DFT results

| Formula | Symmetry | Theory | Result |
|---|---|---|---|
| Ca5Bi3 | P63/mcm | r2SCAN+rVV10 | bulk modulus 37 GPa |
| EuLiO12P4 | C2/c | r²SCAN | nearest neighbours (P–O) 1.49 Å; nearest neighbours (Li–O) 1.94 Å; nearest neighbours (Eu–O) 2.32 Å |